GdSnO (space group C2/m) by DFT-r2SCAN => longitudinal speed of sound in a polycrystal 4.258 km/s, transverse speed of sound in a polycrystal 2.385 km/s, elastic Debye temperature 285.7 K
ZnLaYAl (space group F-43m) by PET-MAD-S 1.6 (machine-learned potential) => longitudinal speed of sound in a polycrystal 4.221 km/s, transverse speed of sound in a polycrystal 2.362 km/s, elastic Debye temperature 266.6 K
MgNiCu (space group Imma) by DFT-PBEsol => longitudinal speed of sound in a polycrystal 5.660 km/s, transverse speed of sound in a polycrystal 3.011 km/s, elastic Debye temperature 422.9 K
MoWPt8 (space group P4/m) by DFT-HSE06 => longitudinal speed of sound in a polycrystal 4.731 km/s, transverse speed of sound in a polycrystal 2.392 km/s, elastic Debye temperature 323.6 K